chalcopyrite magnesium silicon arsenide [I4̄2d] | DFT (r2SCAN) | H₂O adsorption energy (r2SCAN): -1.37 eV
BeCaSe₂ [I4̄2d] | hybrid DFT (HSE06) | computed minimum direct band gap: 3.29 eV | computed Eg (with SOC): 3.26 eV | crystallographic density Dx: 3.88 g/cm^3 | decomposition energy ΔEd (compound minus competing phases): 187 meV/atom
ordered AlSb₀.₅P₀.₅ [P4̄m2], (112) surface plane | DFT (r2SCAN) | surface energy: 0.70 J/m^2
Bi₂Pt₃S₂ [I2₁3], (111) surface plane | DFT (r2SCAN) | surface energy: 0.68 J/m^2
VLu₇Gd₈O₂₄ [P1̄] | DFT (r2SCAN) (remark: the magnetic order is undecided) | maximum atomic magnetic moment μ_max: 6.85 Bohr magnetons | volume magnetization μ0M: 0.56 T | ferromagnetic stabilization energy relative to the lowest competing magnetic order: -5 meV per magnetic atom
ordered Hf₀.₇₅Zr₀.₂₅C [Pm3̄m], neutral V_{C} | DFT-PBEsol | change in total cell magnetization due to one vacancy: 0.00 Bohr magnetons
Al₂Ba₅Sb₆ [Pbam] | hybrid DFT (HSE06) | computed minimum direct band gap: 0.50 eV | computed Eg (with SOC): 0.44 eV
TiSrSi₂O₇ [Cmcm] | DFT (r2SCAN) | self-trapped electron level depth: 2.24 eV | self-trapping energy of the electron polaron: 1.04 eV | electron self-trapping energy at a metal or metalloid site: 1.04 eV
CaMn(C₃H₂O₄)₂·4H₂O [C2/c] | r2SCAN+U+rVV10 (remark: the magnetic order is undecided) | magnetic moment per atom: 0.16 μ_B/atom
Ti32BN40 [P1], no spin | DFT (r2SCAN) | V/N: 10.1 Å³ per atom
VMg₂N₃ [Cmc2₁] | DFT (r2SCAN) | formation enthalpy: -1.17 eV per atom
Ba3FeN3 [P63/m], neutral N vacancy | DFT (r2SCAN) | change in total cell magnetization due to one vacancy: 0.99 Bohr magnetons
In₁₅YTe₈Se₁₆ [Cm] | HSEsol | computed Eg (with SOC): 2.06 eV | crystallographic density Dx: 4.93 g/cm^3 | decomposition energy ΔEd (compound minus competing phases): 38 meV/atom
TaZr₅Si₄ [P4/m] | DFT (r2SCAN) | computed band gap: 0.00 eV
CaBi2O4 [C2/m] | r2SCAN+rVV10 | V/N: 16.8 Å³ per atom
ZrMnSi [Pnma] | DFT (r2SCAN) | bulk elastic modulus: 128 GPa
Mn4SiP [Pnma] | DFT (r2SCAN) | formation enthalpy: -0.43 eV per atom
TiMgN₂ [R3̄m] | r2SCAN+rVV10 | modulus of rigidity: 174 GPa | Young's modulus E: 413 GPa
CdSr₂O₃ [Immm] | the study of doping limits (r2SCAN, against HSE06's band edges) | EC − EF at the n-type doping limit: 0.06 eV | p-type pinning level E_pin − E_VBM: 0.51 eV
In₂IrSr [Cmcm] | DFT (r2SCAN) | crystallographic density Dx: 8.72 g/cm^3 | decomposition energy ΔEd (compound minus competing phases): -25 meV/atom | cohesion energy: 3.95 eV per atom | N(EF): 0.48 per eV per atom
Zn₂HgTe₂S [Cmc2₁] | r2SCAN+rVV10 | formation enthalpy: -0.48 eV per atom
AuGeTe [Pbcn] | r2SCAN+D4 | computed minimum direct band gap: 0.92 eV
Al₁₅Ga₃₂BiO₇₂ [P3] | DFT (r2SCAN) | magnetic moment per atom: 0.00 μ_B/atom
Ba7TiW8O32 [P1], (011) surface | DFT (r2SCAN) (remark: may be polar) | surface energy: 0.53 J/m^2
HgPb₃K₈Cl₁₆ [C2/m] | r2SCAN+rVV10 | magnetic moment per atom: 0.00 μ_B/atom
corundum-type diindium trioxide, (101̄4) surface plane | r2SCAN+rVV10 | surface energy: 1.72 J/m^2
Zn2AuGaO4 [I-42m], (101) surface | DFT (r2SCAN) (remark: perhaps lowered by a distortion) | surface energy: 0.89 J/m^2
hcp yttrium [P6₃/mmc], (0001) surface plane | BEEF-vdW, on RPBE's structures | E_ads(H) from BEEF-vdW: -1.01 eV | ΔE_CO* (BEEF-vdW): -2.77 eV | BEEF-vdW adsorption energy difference E_ads(H) − E_ads(CO): 1.76 eV
Fe3Al2Si4 [Cmcm] | DFT (r2SCAN) | formation energy E_f of the most favorable swap defect between two different elements: 0.39 eV
Sn₂Te₂Se [R3̄m] | r2SCAN+rVV10 | elongation of the equilibrium morphology: 1 | flatness of the crystal's equilibrium form: 2.33 | fraction of the Wulff shape covered by the predominant {hkl} family: 45 % | ⟨γ⟩_Wulff: 0.31 J/m^2 | formation energy at a particle size of 5 nm: -0.213 eV per atom | degree of sphericity of the equilibrium crystal habit: 0.83
ordered Sc₀.₅Al₀.₅N [Pna2₁] | hybrid DFT (HSE06) | computed band gap: 4.24 eV
NiY₃ [Pnma], (010) surface plane | the study of adsorption in HSE06 (starting from r2SCAN's structures) | H adsorption energy (HSE06): -1.20 eV | energy of adsorption of CO from the Heyd–Scuseria–Ernzerhof (HSE06) functional: -2.881 eV | HSE06-calculated ΔE_H* − ΔE_CO*: 1.68 eV